1. Nb3As2P (space group Imm2): MACE-MPA-0 (machine-learned potential) lowest optical phonon at the zone centre (negative if imaginary) 103.2 cm⁻¹
2. Mo5RuIrAl (space group No. 25), point defect Ir(Ru)[0], 32-atom cell: r2SCAN meta-GGA mean outward shift of the defect site's first shell of neighbours 0.006 Å, largest shift of a host atom 0.039 Å
3. MnFe8Pt3 (space group No. 65), point defect Fe(Pt)[0] (next to 10 Fe and 2 Mn), 24-atom cell: r2SCAN meta-GGA (remark: not the ground state) density of states within about 0.4 eV of the Fermi level 0.687 states/eV per atom, spin polarisation near the Fermi level -65.98 %, net spin moment of the cell 60.34 μB, largest spin moment on one atom 3.715 μB
4. Hg2Zn2S3Se (space group Pm), neutral Zn vacancy (next to 3 S and 1 Se), 32-atom cell, from the pure elements: mBEEF (remark: doubtful: it includes the strain energy of another functional's geometry) formation energy 3.59 eV